DFT results

A15 W(100)/BiOF(001) stack by r²SCAN+rVV10 → smallest cross-interface atomic separation 2.11 angstrom, potential step due to the interface dipole 1.11 eV
LiCoO2(0001)/trigonal SiO2(10-10) stack by r²SCAN+rVV10 → smallest cross-interface atomic separation 1.70 angstrom, potential step due to the interface dipole -5.68 eV
FePd(101)/MgAl2C2(0001) stack by r²SCAN+rVV10 → smallest cross-interface atomic separation 2.11 angstrom, potential step due to the interface dipole 1.37 eV
LaB6(111)/GaAs(110) stack by r²SCAN+rVV10 → smallest cross-interface atomic separation 2.10 angstrom, potential step due to the interface dipole -0.733 eV
Ru4Si3(010)/CaPtF6(01-12) stack by r²SCAN+rVV10 → smallest cross-interface atomic separation 2.02 angstrom, potential step due to the interface dipole -0.477 eV
Ni(110)/HfS3(001) stack by r²SCAN+rVV10 → smallest cross-interface atomic separation 2.18 angstrom, potential step due to the interface dipole -0.443 eV
Ta(100)/Zr3GeO8(001) stack by r²SCAN+rVV10 → smallest cross-interface atomic separation 2.06 angstrom, potential step due to the interface dipole 0.202 eV
V2AlC(0001)/BP(110) stack by r²SCAN+rVV10 → smallest cross-interface atomic separation 2.14 angstrom, potential step due to the interface dipole -0.479 eV
SrSn(111)/SrAl4O7(110) stack by r²SCAN+rVV10 → smallest cross-interface atomic separation 2.34 angstrom, potential step due to the interface dipole 0.780 eV
Im-3m Ta(100) on Fm-3m BaS(100) by r²SCAN+rVV10 → smallest cross-interface atomic separation 2.51 angstrom, potential step due to the interface dipole 2.29 eV
LaSF(001)/Cu2O(110) stack by r²SCAN+rVV10 → smallest cross-interface atomic separation 2.13 angstrom, potential step due to the interface dipole 0.00138 eV
Cu(111)/AlGaAs2(100) [zincblende (110)] stack, lattice match 3 by r²SCAN+rVV10 → smallest cross-interface atomic separation 2.35 angstrom, potential step due to the interface dipole 0.267 eV
SmRh(111)/Ta2O5(100) stack by r²SCAN+rVV10 → smallest cross-interface atomic separation 2.25 angstrom, potential step due to the interface dipole -1.07 eV
Cu3Au(100)/SrO(100) stack by r²SCAN+rVV10 → smallest cross-interface atomic separation 2.64 angstrom, potential step due to the interface dipole 2.35 eV
Ti3Al(0001)/Cu2HgGeS4(103) stack by r²SCAN+rVV10 → smallest cross-interface atomic separation 2.24 angstrom, potential step due to the interface dipole -0.806 eV
V3Sn(100)/monoclinic HfZrO4(001) [ferroelectric hafnia (100)] stack by r²SCAN+rVV10 → smallest cross-interface atomic separation 1.92 angstrom, potential step due to the interface dipole -0.713 eV